Relaxed structures from a DFT study of an adlayer of N(CH3)3 on Al/Cu-terminated η2-CuAl(001) (axes b < c < a)

They can include metastable forms and reference structures, such as a clean host or a free molecule. Learned potentials proposed many of the starting structures, and made any amorphous part.

A slab (Al60C6Cu55H18N2), relaxed in rev-vdW-DF2 with the first 80 atoms held:
141
Lattice="11.861 0 0 -5.7262 10.3872 0 0 0 30" pbc="T T F"
Al 3.222 1.439 6
Cu 5.719 1.651 6.026
Al -0.295 3.516 6
Cu 2.202 3.728 6.026
Al 8.048 5.594 6
Cu -1.315 5.806 6.026
Al 4.531 7.671 6
Cu 7.028 7.883 6.026
Al 1.013 9.749 6
Cu 3.511 9.961 6.026
Al 8.217 1.863 6.053
Al 4.699 3.94 6.053
Al 1.182 6.018 6.053
Al -2.335 8.095 6.053
Al 6.008 10.173 6.053
Cu 1.074 1.818 7.314
Cu 9.417 3.895 7.314
Cu 5.9 5.973 7.314
Cu 2.382 8.05 7.314
Cu -1.135 10.128 7.314
Cu 10.333 1.429 7.399
Cu 6.815 3.507 7.399
Cu 3.298 5.584 7.399
Cu -0.219 7.662 7.399
Cu -3.737 9.739 7.399
Al 5.745 1.694 8.638
Al 2.228 3.772 8.638
Al -1.29 5.849 8.638
Al 7.054 7.926 8.638
Al 3.536 10.004 8.638
Al 2.954 0.985 8.86
Al -0.563 3.063 8.86
Al 7.78 5.14 8.86
Al 4.263 7.217 8.86
Al 0.745 9.295 8.86
Al 0.163 0.276 9.083
Al 8.507 2.353 9.083
Al 4.989 4.431 9.083
Al 1.472 6.508 9.083
Al -2.046 8.586 9.083
Cu 7.436 0.541 10.321
Cu 3.919 2.618 10.321
Cu 0.401 4.696 10.321
Cu -3.116 6.773 10.321
Cu 5.227 8.851 10.321
Cu 4.834 0.152 10.406
Cu 1.317 2.229 10.406
Cu -2.201 4.307 10.406
Cu 6.143 6.384 10.406
Cu 2.625 8.462 10.406
Al 9.552 0.107 11.668
Cu 0.189 0.319 11.694
Al 2.686 0.531 11.72
Al 6.035 2.185 11.668
Cu 8.532 2.397 11.694
Al -0.832 2.608 11.72
Al 2.517 4.262 11.668
Cu 5.015 4.474 11.694
Al 7.512 4.686 11.72
Al -1 6.34 11.668
Cu 1.497 6.551 11.694
Al 3.995 6.763 11.72
Al -4.518 8.417 11.668
Cu -2.02 8.629 11.694
Al 0.477 8.841 11.72
Cu 7.404 0.486 12.982
Cu 3.886 2.564 12.982
Cu 0.369 4.641 12.982
Cu -3.148 6.718 12.982
Cu 5.195 8.796 12.982
Cu 4.802 0.097 13.067
Cu 1.284 2.175 13.067
Cu -2.233 4.252 13.067
Cu 6.111 6.33 13.067
Cu 2.593 8.407 13.067
Al 0.214 0.362 14.305
Al 8.557 2.44 14.305
Al 5.04 4.517 14.305
Al 1.523 6.595 14.305
Al -1.995 8.672 14.305
Al 5.787 1.766 14.536
Al -1.243 5.912 14.546
Al 7.087 7.998 14.545
Al 2.256 3.819 14.576
Al 3.564 10.051 14.576
Al 3.007 1.026 14.746
Al 0.755 9.361 14.746
Al -0.553 3.124 14.751
Al 7.814 5.199 14.759
Al 4.312 7.256 14.752
Cu 10.259 1.297 16.095
Cu 6.74 3.38 16.069
Cu 3.218 5.455 16.095
Cu -0.291 7.54 16.075
Cu -3.809 9.617 16.074
Cu 7.727 0.992 16.203
Cu 4.173 3.091 16.203
Cu 0.701 5.159 16.211
Cu -2.845 7.232 16.181
Cu 5.488 9.336 16.21
Al 0.661 1.112 17.025
Al 8.973 3.147 17.031
Al 5.458 5.222 17.033
Al 1.964 7.349 17.025
Al -1.604 9.334 17.115
Cu 3.073 1.175 17.254
Al 5.531 1.331 17.306
Cu -0.441 3.266 17.258
Cu 7.892 5.33 17.274
Al -1.489 5.502 17.331
Cu 4.382 7.424 17.259
Al 6.845 7.584 17.33
Cu 0.854 9.492 17.254
Al 2.066 3.489 17.531
Al 3.368 9.727 17.531
H 11.284 0.588 19.501
H 9.302 1.881 19.512
H 4.199 4.87 19.52
H 2.124 6.011 19.5
N 2.317 3.913 19.642
N 3.616 10.158 19.642
H 7.697 1.103 19.679
H 4.266 3.088 19.69
H 0.585 5.128 19.729
H 5.503 9.203 19.738
C 8.744 1.074 20.011
C 3.747 3.999 20.018
C 1.642 5.174 20.026
C 5.045 10.158 20.03
H 2.181 1.849 20.095
H 0.628 2.734 20.114
H 3.37 8.115 20.122
H 1.857 9.069 20.092
C 1.692 2.79 20.384
C 2.917 9.081 20.385
H 8.799 1.218 21.105
H 3.843 4.117 21.113
H 1.724 5.329 21.118
H 5.14 10.309 21.12
H 1.799 2.955 21.471
H 3.008 9.258 21.471

A slab (Al60C6Cu55H18N2), relaxed in rev-vdW-DF2 with the first 80 atoms held:
141
Lattice="11.861 0 0 -5.7262 10.3872 0 0 0 30" pbc="T T F"
Al 3.222 1.439 6
Cu 5.719 1.651 6.026
Al -0.295 3.516 6
Cu 2.202 3.728 6.026
Al 8.048 5.594 6
Cu -1.315 5.806 6.026
Al 4.531 7.671 6
Cu 7.028 7.883 6.026
Al 1.013 9.749 6
Cu 3.511 9.961 6.026
Al 8.217 1.863 6.053
Al 4.699 3.94 6.053
Al 1.182 6.018 6.053
Al -2.335 8.095 6.053
Al 6.008 10.173 6.053
Cu 1.074 1.818 7.314
Cu 9.417 3.895 7.314
Cu 5.9 5.973 7.314
Cu 2.382 8.05 7.314
Cu -1.135 10.128 7.314
Cu 10.333 1.429 7.399
Cu 6.815 3.507 7.399
Cu 3.298 5.584 7.399
Cu -0.219 7.662 7.399
Cu -3.737 9.739 7.399
Al 5.745 1.694 8.638
Al 2.228 3.772 8.638
Al -1.29 5.849 8.638
Al 7.054 7.926 8.638
Al 3.536 10.004 8.638
Al 2.954 0.985 8.86
Al -0.563 3.063 8.86
Al 7.78 5.14 8.86
Al 4.263 7.217 8.86
Al 0.745 9.295 8.86
Al 0.163 0.276 9.083
Al 8.507 2.353 9.083
Al 4.989 4.431 9.083
Al 1.472 6.508 9.083
Al -2.046 8.586 9.083
Cu 7.436 0.541 10.321
Cu 3.919 2.618 10.321
Cu 0.401 4.696 10.321
Cu -3.116 6.773 10.321
Cu 5.227 8.851 10.321
Cu 4.834 0.152 10.406
Cu 1.317 2.229 10.406
Cu -2.201 4.307 10.406
Cu 6.143 6.384 10.406
Cu 2.625 8.462 10.406
Al 9.552 0.107 11.668
Cu 0.189 0.319 11.694
Al 2.686 0.531 11.72
Al 6.035 2.185 11.668
Cu 8.532 2.397 11.694
Al -0.832 2.608 11.72
Al 2.517 4.262 11.668
Cu 5.015 4.474 11.694
Al 7.512 4.686 11.72
Al -1 6.34 11.668
Cu 1.497 6.551 11.694
Al 3.995 6.763 11.72
Al -4.518 8.417 11.668
Cu -2.02 8.629 11.694
Al 0.477 8.841 11.72
Cu 7.404 0.486 12.982
Cu 3.886 2.564 12.982
Cu 0.369 4.641 12.982
Cu -3.148 6.718 12.982
Cu 5.195 8.796 12.982
Cu 4.802 0.097 13.067
Cu 1.284 2.175 13.067
Cu -2.233 4.252 13.067
Cu 6.111 6.33 13.067
Cu 2.593 8.407 13.067
Al 0.214 0.362 14.305
Al 8.557 2.44 14.305
Al 5.04 4.517 14.305
Al 1.523 6.595 14.305
Al -1.995 8.672 14.305
Al 5.791 1.758 14.546
Al 2.261 3.843 14.546
Al 7.098 8.001 14.532
Al -1.262 5.895 14.577
Al 3.563 10.051 14.577
Al 7.79 5.208 14.748
Al 4.318 7.258 14.748
Al 2.988 1.044 14.759
Al -0.513 3.1 14.75
Al 0.754 9.357 14.75
Cu 10.253 1.301 16.095
Cu 6.742 3.386 16.074
Cu 3.228 5.462 16.074
Cu -0.294 7.53 16.095
Cu -3.812 9.612 16.07
Cu 7.736 1.006 16.212
Cu 4.189 3.077 16.182
Cu 0.664 5.183 16.212
Cu -2.826 7.224 16.203
Cu 5.481 9.323 16.202
Al 0.629 1.064 17.042
Al 9 3.199 17.017
Al 1.974 7.348 17.017
Al -1.581 9.375 17.041
Al 5.43 5.178 17.118
Cu 3.065 1.174 17.274
Al 5.546 1.347 17.332
Cu -0.443 3.269 17.254
Al 2.019 3.429 17.332
Cu 7.889 5.337 17.258
Cu 4.382 7.408 17.258
Al 6.839 7.563 17.3
Cu 0.868 9.5 17.254
Al -1.459 5.573 17.534
Al 3.376 9.722 17.534
H 11.328 0.494 19.548
H 9.396 1.871 19.47
H 0.622 7.051 19.47
H -1.515 8.082 19.548
N -1.196 5.992 19.645
N 3.616 10.155 19.645
H 7.758 1.173 19.664
H 0.798 5.28 19.665
H -2.996 7.101 19.767
H 5.454 9.111 19.767
C 8.805 1.103 19.992
C 0.233 6.164 19.992
H -1.17 3.927 20.089
H 9.071 4.685 20.125
C -1.941 7.205 20.056
H 3.239 8.129 20.126
H 1.793 9.183 20.089
C 5.037 10.086 20.057
C -1.731 4.824 20.386
C 2.85 9.124 20.386
H 8.871 1.266 21.083
H 0.343 6.301 21.083
H -1.858 7.344 21.149
H 5.119 10.226 21.15
H -1.628 4.993 21.473
H 2.947 9.296 21.473

A slab (Al60C9Cu55H27N3), relaxed in rev-vdW-DF2 with the first 80 atoms held:
154
Lattice="11.861 0 0 -5.7262 10.3872 0 0 0 30" pbc="T T F"
Al 3.222 1.439 6
Cu 5.719 1.651 6.026
Al -0.295 3.516 6
Cu 2.202 3.728 6.026
Al 8.048 5.594 6
Cu -1.315 5.806 6.026
Al 4.531 7.671 6
Cu 7.028 7.883 6.026
Al 1.013 9.749 6
Cu 3.511 9.961 6.026
Al 8.217 1.863 6.053
Al 4.699 3.94 6.053
Al 1.182 6.018 6.053
Al -2.335 8.095 6.053
Al 6.008 10.173 6.053
Cu 1.074 1.818 7.314
Cu 9.417 3.895 7.314
Cu 5.9 5.973 7.314
Cu 2.382 8.05 7.314
Cu -1.135 10.128 7.314
Cu 10.333 1.429 7.399
Cu 6.815 3.507 7.399
Cu 3.298 5.584 7.399
Cu -0.219 7.662 7.399
Cu -3.737 9.739 7.399
Al 5.745 1.694 8.638
Al 2.228 3.772 8.638
Al -1.29 5.849 8.638
Al 7.054 7.926 8.638
Al 3.536 10.004 8.638
Al 2.954 0.985 8.86
Al -0.563 3.063 8.86
Al 7.78 5.14 8.86
Al 4.263 7.217 8.86
Al 0.745 9.295 8.86
Al 0.163 0.276 9.083
Al 8.507 2.353 9.083
Al 4.989 4.431 9.083
Al 1.472 6.508 9.083
Al -2.046 8.586 9.083
Cu 7.436 0.541 10.321
Cu 3.919 2.618 10.321
Cu 0.401 4.696 10.321
Cu -3.116 6.773 10.321
Cu 5.227 8.851 10.321
Cu 4.834 0.152 10.406
Cu 1.317 2.229 10.406
Cu -2.201 4.307 10.406
Cu 6.143 6.384 10.406
Cu 2.625 8.462 10.406
Al 9.552 0.107 11.668
Cu 0.189 0.319 11.694
Al 2.686 0.531 11.72
Al 6.035 2.185 11.668
Cu 8.532 2.397 11.694
Al -0.832 2.608 11.72
Al 2.517 4.262 11.668
Cu 5.015 4.474 11.694
Al 7.512 4.686 11.72
Al -1 6.34 11.668
Cu 1.497 6.551 11.694
Al 3.995 6.763 11.72
Al -4.518 8.417 11.668
Cu -2.02 8.629 11.694
Al 0.477 8.841 11.72
Cu 7.404 0.486 12.982
Cu 3.886 2.564 12.982
Cu 0.369 4.641 12.982
Cu -3.148 6.718 12.982
Cu 5.195 8.796 12.982
Cu 4.802 0.097 13.067
Cu 1.284 2.175 13.067
Cu -2.233 4.252 13.067
Cu 6.111 6.33 13.067
Cu 2.593 8.407 13.067
Al 0.214 0.362 14.305
Al 8.557 2.44 14.305
Al 5.04 4.517 14.305
Al 1.523 6.595 14.305
Al -1.995 8.672 14.305
Al 5.799 1.783 14.527
Al 2.279 3.861 14.528
Al 7.098 8.002 14.517
Al -1.265 5.893 14.568
Al 3.562 10.047 14.568
Al 7.785 5.197 14.745
Al 4.31 7.249 14.744
Al 2.992 1.049 14.77
Al -0.507 3.095 14.752
Al 0.747 9.361 14.752
Cu 10.244 1.295 16.086
Cu 6.703 3.405 16.111
Cu 3.263 5.437 16.11
Cu -0.294 7.519 16.086
Cu -3.818 9.601 16.065
Cu 7.728 0.996 16.201
Cu 4.19 3.078 16.207
Cu 0.659 5.171 16.201
Cu -2.834 7.208 16.188
Cu 5.472 9.308 16.188
Al 0.607 1.032 17.05
Al 8.978 3.187 17.007
Al 1.974 7.324 17.006
Al -1.599 9.339 17.052
Cu 7.876 5.319 17.25
Cu 4.373 7.389 17.249
Al 6.797 7.491 17.226
Cu 3.05 1.147 17.285
Al 5.521 1.288 17.253
Cu -0.465 3.252 17.256
Al 1.981 3.381 17.256
Cu 0.864 9.472 17.257
Al 5.37 5.076 17.469
Al -1.474 5.555 17.51
Al 3.368 9.702 17.51
H 9.261 1.876 19.458
H 0.683 6.948 19.458
H 11.256 0.637 19.55
H 5.262 2.622 19.637
H 3.249 3.843 19.641
H 0.764 5.168 19.647
N -1.182 5.981 19.642
H -1.37 8.084 19.554
N 3.602 10.163 19.642
H 7.669 1.077 19.652
H 6.843 3.458 19.705
N 5.166 4.734 19.671
H 3.259 5.63 19.708
H -2.913 7.196 19.707
H 5.507 9.245 19.702
C 8.717 1.077 19.985
C 0.253 6.082 19.983
C -1.866 7.23 20.041
C 5.028 10.175 20.038
C 5.809 3.468 20.08
H -1.242 3.921 20.097
C 3.747 4.719 20.083
H 9.033 4.74 20.108
H 6.899 5.877 20.058
H 5.379 6.798 20.061
H 3.325 8.121 20.108
H 1.835 9.104 20.1
C -1.769 4.842 20.385
C 5.844 5.85 20.365
C 2.897 9.095 20.386
H 8.772 1.249 21.077
H 0.378 6.211 21.075
H -1.816 7.359 21.138
H 5.118 10.281 21.135
H 5.801 3.372 21.183
H 3.667 4.667 21.186
H -1.673 5.012 21.473
H 5.766 5.717 21.461
H 3 9.261 21.474

A slab (Al60C9Cu55H27N3), relaxed in rev-vdW-DF2 with the first 80 atoms held:
154
Lattice="11.861 0 0 -5.7262 10.3872 0 0 0 30" pbc="T T F"
Al 3.222 1.439 6
Cu 5.719 1.651 6.026
Al -0.295 3.516 6
Cu 2.202 3.728 6.026
Al 8.048 5.594 6
Cu -1.315 5.806 6.026
Al 4.531 7.671 6
Cu 7.028 7.883 6.026
Al 1.013 9.749 6
Cu 3.511 9.961 6.026
Al 8.217 1.863 6.053
Al 4.699 3.94 6.053
Al 1.182 6.018 6.053
Al -2.335 8.095 6.053
Al 6.008 10.173 6.053
Cu 1.074 1.818 7.314
Cu 9.417 3.895 7.314
Cu 5.9 5.973 7.314
Cu 2.382 8.05 7.314
Cu -1.135 10.128 7.314
Cu 10.333 1.429 7.399
Cu 6.815 3.507 7.399
Cu 3.298 5.584 7.399
Cu -0.219 7.662 7.399
Cu -3.737 9.739 7.399
Al 5.745 1.694 8.638
Al 2.228 3.772 8.638
Al -1.29 5.849 8.638
Al 7.054 7.926 8.638
Al 3.536 10.004 8.638
Al 2.954 0.985 8.86
Al -0.563 3.063 8.86
Al 7.78 5.14 8.86
Al 4.263 7.217 8.86
Al 0.745 9.295 8.86
Al 0.163 0.276 9.083
Al 8.507 2.353 9.083
Al 4.989 4.431 9.083
Al 1.472 6.508 9.083
Al -2.046 8.586 9.083
Cu 7.436 0.541 10.321
Cu 3.919 2.618 10.321
Cu 0.401 4.696 10.321
Cu -3.116 6.773 10.321
Cu 5.227 8.851 10.321
Cu 4.834 0.152 10.406
Cu 1.317 2.229 10.406
Cu -2.201 4.307 10.406
Cu 6.143 6.384 10.406
Cu 2.625 8.462 10.406
Al 9.552 0.107 11.668
Cu 0.189 0.319 11.694
Al 2.686 0.531 11.72
Al 6.035 2.185 11.668
Cu 8.532 2.397 11.694
Al -0.832 2.608 11.72
Al 2.517 4.262 11.668
Cu 5.015 4.474 11.694
Al 7.512 4.686 11.72
Al -1 6.34 11.668
Cu 1.497 6.551 11.694
Al 3.995 6.763 11.72
Al -4.518 8.417 11.668
Cu -2.02 8.629 11.694
Al 0.477 8.841 11.72
Cu 7.404 0.486 12.982
Cu 3.886 2.564 12.982
Cu 0.369 4.641 12.982
Cu -3.148 6.718 12.982
Cu 5.195 8.796 12.982
Cu 4.802 0.097 13.067
Cu 1.284 2.175 13.067
Cu -2.233 4.252 13.067
Cu 6.111 6.33 13.067
Cu 2.593 8.407 13.067
Al 0.214 0.362 14.305
Al 8.557 2.44 14.305
Al 5.04 4.517 14.305
Al 1.523 6.595 14.305
Al -1.995 8.672 14.305
Al 5.799 1.782 14.529
Al 2.28 3.862 14.527
Al 7.098 8.002 14.517
Al -1.265 5.893 14.568
Al 3.563 10.047 14.568
Al 7.785 5.197 14.744
Al 4.31 7.249 14.745
Al 2.991 1.049 14.77
Al -0.507 3.096 14.753
Al 0.747 9.36 14.752
Cu 10.244 1.294 16.087
Cu 6.704 3.405 16.11
Cu 3.263 5.436 16.111
Cu -0.294 7.518 16.086
Cu -3.819 9.601 16.065
Cu 7.727 0.996 16.201
Cu 4.191 3.078 16.208
Cu 0.658 5.17 16.201
Cu -2.834 7.208 16.188
Cu 5.472 9.307 16.189
Al 8.978 3.187 17.007
Al 1.973 7.322 17.009
Al -1.598 9.341 17.048
Al 0.607 1.031 17.052
Cu 7.878 5.319 17.249
Cu 4.373 7.388 17.25
Al 6.797 7.491 17.227
Cu 3.05 1.147 17.285
Al 5.522 1.29 17.257
Cu -0.466 3.251 17.258
Al 1.98 3.38 17.253
Cu 0.863 9.472 17.256
Al 5.371 5.076 17.47
Al -1.473 5.555 17.51
Al 3.367 9.701 17.509
H 9.247 1.874 19.461
H 0.707 6.905 19.463
H -1.321 8.091 19.545
H 11.246 0.643 19.554
H 5.332 2.624 19.645
H 3.284 3.783 19.64
N -1.182 5.984 19.643
N 3.595 10.161 19.643
H 7.658 1.07 19.651
H 6.887 3.506 19.711
N 5.173 4.731 19.674
H 0.744 5.125 19.663
H 3.24 5.571 19.707
H -2.885 7.239 19.694
H 5.504 9.249 19.706
C 8.705 1.073 19.986
C 0.253 6.053 19.991
C -1.839 7.251 20.033
C 5.02 10.178 20.041
C 5.854 3.487 20.086
H -1.293 3.928 20.107
C 3.755 4.674 20.082
H 9.002 4.786 20.105
H 6.871 5.927 20.063
H 5.324 6.803 20.057
H 3.322 8.117 20.106
H 1.83 9.097 20.098
C -1.799 4.864 20.388
C 5.816 5.87 20.366
C 2.892 9.09 20.385
H 8.757 1.244 21.078
H 0.375 6.186 21.083
H -1.791 7.383 21.13
H 5.108 10.284 21.138
H 5.849 3.393 21.189
H 3.674 4.62 21.185
H -1.705 5.036 21.476
H 5.737 5.738 21.462
H 2.994 9.255 21.474

A slab (Al60C9Cu55H27N3), relaxed in rev-vdW-DF2 with the first 80 atoms held:
154
Lattice="11.861 0 0 -5.7262 10.3872 0 0 0 30" pbc="T T F"
Al 3.222 1.439 6
Cu 5.719 1.651 6.026
Al -0.295 3.516 6
Cu 2.202 3.728 6.026
Al 8.048 5.594 6
Cu -1.315 5.806 6.026
Al 4.531 7.671 6
Cu 7.028 7.883 6.026
Al 1.013 9.749 6
Cu 3.511 9.961 6.026
Al 8.217 1.863 6.053
Al 4.699 3.94 6.053
Al 1.182 6.018 6.053
Al -2.335 8.095 6.053
Al 6.008 10.173 6.053
Cu 1.074 1.818 7.314
Cu 9.417 3.895 7.314
Cu 5.9 5.973 7.314
Cu 2.382 8.05 7.314
Cu -1.135 10.128 7.314
Cu 10.333 1.429 7.399
Cu 6.815 3.507 7.399
Cu 3.298 5.584 7.399
Cu -0.219 7.662 7.399
Cu -3.737 9.739 7.399
Al 5.745 1.694 8.638
Al 2.228 3.772 8.638
Al -1.29 5.849 8.638
Al 7.054 7.926 8.638
Al 3.536 10.004 8.638
Al 2.954 0.985 8.86
Al -0.563 3.063 8.86
Al 7.78 5.14 8.86
Al 4.263 7.217 8.86
Al 0.745 9.295 8.86
Al 0.163 0.276 9.083
Al 8.507 2.353 9.083
Al 4.989 4.431 9.083
Al 1.472 6.508 9.083
Al -2.046 8.586 9.083
Cu 7.436 0.541 10.321
Cu 3.919 2.618 10.321
Cu 0.401 4.696 10.321
Cu -3.116 6.773 10.321
Cu 5.227 8.851 10.321
Cu 4.834 0.152 10.406
Cu 1.317 2.229 10.406
Cu -2.201 4.307 10.406
Cu 6.143 6.384 10.406
Cu 2.625 8.462 10.406
Al 9.552 0.107 11.668
Cu 0.189 0.319 11.694
Al 2.686 0.531 11.72
Al 6.035 2.185 11.668
Cu 8.532 2.397 11.694
Al -0.832 2.608 11.72
Al 2.517 4.262 11.668
Cu 5.015 4.474 11.694
Al 7.512 4.686 11.72
Al -1 6.34 11.668
Cu 1.497 6.551 11.694
Al 3.995 6.763 11.72
Al -4.518 8.417 11.668
Cu -2.02 8.629 11.694
Al 0.477 8.841 11.72
Cu 7.404 0.486 12.982
Cu 3.886 2.564 12.982
Cu 0.369 4.641 12.982
Cu -3.148 6.718 12.982
Cu 5.195 8.796 12.982
Cu 4.802 0.097 13.067
Cu 1.284 2.175 13.067
Cu -2.233 4.252 13.067
Cu 6.111 6.33 13.067
Cu 2.593 8.407 13.067
Al 0.214 0.362 14.305
Al 8.557 2.44 14.305
Al 5.04 4.517 14.305
Al 1.523 6.595 14.305
Al -1.995 8.672 14.305
Al 5.799 1.782 14.529
Al 2.28 3.863 14.527
Al 7.098 8.002 14.517
Al -1.265 5.893 14.568
Al 3.563 10.047 14.568
Al 7.785 5.197 14.745
Al 4.31 7.249 14.744
Al 2.991 1.049 14.77
Al -0.506 3.096 14.753
Al 0.748 9.359 14.751
Cu 10.244 1.294 16.086
Cu 6.704 3.405 16.11
Cu 3.263 5.436 16.111
Cu -0.294 7.518 16.086
Cu -3.819 9.601 16.065
Cu 7.728 0.996 16.201
Cu 4.191 3.078 16.207
Cu 0.658 5.17 16.2
Cu -2.833 7.208 16.188
Cu 5.472 9.307 16.188
Al 8.978 3.187 17.006
Al 1.973 7.322 17.009
Al -1.597 9.341 17.047
Al 0.606 1.03 17.052
Cu 7.878 5.32 17.25
Cu 4.373 7.388 17.249
Al 6.797 7.491 17.227
Cu 3.05 1.148 17.285
Al 5.522 1.29 17.258
Cu -0.466 3.251 17.258
Al 1.98 3.379 17.251
Cu 0.864 9.472 17.256
Al 5.371 5.076 17.469
Al -1.472 5.555 17.511
Al 3.367 9.701 17.509
H 9.261 1.874 19.459
H 0.721 6.885 19.463
H -1.296 8.091 19.542
H 11.252 0.631 19.555
H 7.667 1.08 19.648
H 5.346 2.626 19.645
H 3.29 3.77 19.637
N -1.178 5.983 19.643
N 3.596 10.161 19.642
H 6.895 3.519 19.712
N 5.172 4.732 19.672
H 0.739 5.105 19.665
H 3.233 5.558 19.703
H -2.869 7.254 19.695
H 5.5 9.239 19.707
C 8.714 1.077 19.984
C 0.258 6.037 19.992
C -1.822 7.257 20.032
C 5.021 10.17 20.041
C 5.861 3.493 20.086
H -1.31 3.929 20.108
C 3.753 4.665 20.079
H 8.994 4.802 20.106
H 6.859 5.942 20.062
H 5.306 6.804 20.055
H 3.31 8.12 20.106
H 1.825 9.108 20.097
C -1.806 4.869 20.389
C 5.805 5.875 20.364
C 2.886 9.095 20.384
H 8.766 1.248 21.076
H 0.381 6.17 21.084
H -1.773 7.39 21.129
H 5.109 10.276 21.139
H 5.854 3.399 21.189
H 3.672 4.612 21.182
H -1.71 5.041 21.477
H 5.726 5.743 21.46
H 2.989 9.26 21.473

A slab (Al60C9Cu55H27N3), relaxed in rev-vdW-DF2 with the first 80 atoms held:
154
Lattice="11.861 0 0 -5.7262 10.3872 0 0 0 30" pbc="T T F"
Al 3.222 1.439 6
Cu 5.719 1.651 6.026
Al -0.295 3.516 6
Cu 2.202 3.728 6.026
Al 8.048 5.594 6
Cu -1.315 5.806 6.026
Al 4.531 7.671 6
Cu 7.028 7.883 6.026
Al 1.013 9.749 6
Cu 3.511 9.961 6.026
Al 8.217 1.863 6.053
Al 4.699 3.94 6.053
Al 1.182 6.018 6.053
Al -2.335 8.095 6.053
Al 6.008 10.173 6.053
Cu 1.074 1.818 7.314
Cu 9.417 3.895 7.314
Cu 5.9 5.973 7.314
Cu 2.382 8.05 7.314
Cu -1.135 10.128 7.314
Cu 10.333 1.429 7.399
Cu 6.815 3.507 7.399
Cu 3.298 5.584 7.399
Cu -0.219 7.662 7.399
Cu -3.737 9.739 7.399
Al 5.745 1.694 8.638
Al 2.228 3.772 8.638
Al -1.29 5.849 8.638
Al 7.054 7.926 8.638
Al 3.536 10.004 8.638
Al 2.954 0.985 8.86
Al -0.563 3.063 8.86
Al 7.78 5.14 8.86
Al 4.263 7.217 8.86
Al 0.745 9.295 8.86
Al 0.163 0.276 9.083
Al 8.507 2.353 9.083
Al 4.989 4.431 9.083
Al 1.472 6.508 9.083
Al -2.046 8.586 9.083
Cu 7.436 0.541 10.321
Cu 3.919 2.618 10.321
Cu 0.401 4.696 10.321
Cu -3.116 6.773 10.321
Cu 5.227 8.851 10.321
Cu 4.834 0.152 10.406
Cu 1.317 2.229 10.406
Cu -2.201 4.307 10.406
Cu 6.143 6.384 10.406
Cu 2.625 8.462 10.406
Al 9.552 0.107 11.668
Cu 0.189 0.319 11.694
Al 2.686 0.531 11.72
Al 6.035 2.185 11.668
Cu 8.532 2.397 11.694
Al -0.832 2.608 11.72
Al 2.517 4.262 11.668
Cu 5.015 4.474 11.694
Al 7.512 4.686 11.72
Al -1 6.34 11.668
Cu 1.497 6.551 11.694
Al 3.995 6.763 11.72
Al -4.518 8.417 11.668
Cu -2.02 8.629 11.694
Al 0.477 8.841 11.72
Cu 7.404 0.486 12.982
Cu 3.886 2.564 12.982
Cu 0.369 4.641 12.982
Cu -3.148 6.718 12.982
Cu 5.195 8.796 12.982
Cu 4.802 0.097 13.067
Cu 1.284 2.175 13.067
Cu -2.233 4.252 13.067
Cu 6.111 6.33 13.067
Cu 2.593 8.407 13.067
Al 0.214 0.362 14.305
Al 8.557 2.44 14.305
Al 5.04 4.517 14.305
Al 1.523 6.595 14.305
Al -1.995 8.672 14.305
Al 5.805 1.788 14.498
Al 2.277 3.846 14.528
Al -1.248 5.93 14.526
Al 7.107 8.024 14.499
Al 3.558 10.041 14.559
Al 4.314 7.245 14.746
Al 0.745 9.353 14.746
Al 2.984 1.034 14.757
Al -0.534 3.114 14.766
Al 7.809 5.189 14.756
Cu 10.242 1.276 16.077
Cu 6.69 3.385 16.103
Cu 3.249 5.43 16.098
Cu -0.331 7.544 16.098
Cu -3.782 9.57 16.103
Cu 7.712 0.96 16.182
Cu 4.181 3.057 16.189
Cu 0.667 5.145 16.18
Cu -2.859 7.215 16.189
Cu 5.461 9.296 16.183
Al 0.612 1.008 17.029
Al 8.93 3.097 17.034
Al 5.465 1.179 17.144
Al 1.919 7.265 17.069
Al 6.739 7.434 17.147
Cu 4.333 7.373 17.249
Cu 0.848 9.431 17.249
Cu 3.04 1.118 17.26
Cu -0.474 3.214 17.275
Al 1.987 3.359 17.266
Cu 7.855 5.279 17.259
Al -1.535 5.438 17.262
Al 5.338 5.046 17.463
Al -1.675 9.187 17.464
Al 3.342 9.677 17.502
H 11.219 0.718 19.512
H 9.177 1.858 19.524
H 5.043 2.585 19.513
H -3.704 7.768 19.517
H 6.702 3.249 19.629
N 5.162 4.687 19.643
H -1.563 6.768 19.649
N -1.902 8.857 19.644
H 5.556 9.319 19.643
H -3.894 9.544 19.639
N 3.616 10.142 19.641
H 7.625 0.976 19.666
H 3.159 4.007 19.654
H 3.355 5.777 19.759
H -0.091 7.771 19.753
H 3.756 0.547 20.016
C 8.667 1.015 20.015
C 5.672 3.346 19.999
H 7.032 5.6 20.009
C -3.324 8.678 20.004
C 5.047 10.226 20.001
C 3.762 4.814 20.099
H 5.632 6.704 20.068
C -1.132 7.678 20.095
H 3.494 8.087 20.105
H 1.937 8.953 20.114
H -0.339 10.214 20.067
C 5.987 5.699 20.34
C -1.391 10.057 20.342
C 2.999 9.026 20.39
H 8.702 1.158 21.111
H 5.647 3.206 21.097
H -3.433 8.586 21.102
H 5.161 10.323 21.098
H 3.711 4.742 21.202
H -1.168 7.596 21.198
H 5.917 5.552 21.434
H -1.486 9.924 21.436
H 3.1 9.198 21.478
